First-principles data

Compound	Symmetry	Case	Method	Remark	Result
bare TiN(100) surface	-	ordered monolayer of the sulfonic acid C4H10O3S (R-SO3H → RSO3* + ½ H2, R = butyl), coverage 3.2 molecules nm⁻², 2 per surface cell	rev-vdW-DF2	this kind of calculation missed its lab check; such changes were mostly too negative	ΔΦ 0.84 eV
aluminum nitride	-	Cr on the Al site, q = -1, S = 4/2, n_def = 1×10²⁰ cm⁻³, without phonon–carrier scattering, orientational average	r2SCAN + T-matrix and Boltzmann transport	this method missed its lab check on dopants that give free carriers; leaves out scattering by the defect's spin or reorientation	κ_lat at room temperature with the defects modeled as pure mass disorder 242 W/(m·K)
α-cristobalite SiO2(101) with 4.9 single silanols per nm²	-	reaction O-AlMe(OiPr)* + H2O → O-AlMe(OH)* + iPrOH (co-reactant's ligand exchange; following O-H* + AlMe2(OiPr) → O-AlMe(OiPr)* + CH4; the grafted Al is bonded to one O and one OH of the surface), 1.63 nm² cell	RPBE//r2SCAN+rVV10	not checked against measurements; includes a rearrangement of the surface	reactant adsorption energy (negative if bound) -0.69 eV
cubic yttria	Ia-3	interstitial Ni diffusion, path: the lowest for long-range travel, charge +2	r2SCAN meta-GGA	the supercell may bias an open shell's anisotropy; not checked against measurements	lowest eigenvalue of the saddle-point elastic dipole tensor relative to the orientation-averaged ground state (positive for lattice expansion) -3.2 eV; second-largest eigenvalue of the migration dipole tensor P_sad − ⟨P_gs⟩, ground state averaged over its orientations, positive sign for dilation 5.7 eV; largest eigenvalue of ΔP_ij = P_ij(saddle) − ⟨P_ij(ground state)⟩ averaged over orientations (positive for lattice expansion) 8.1 eV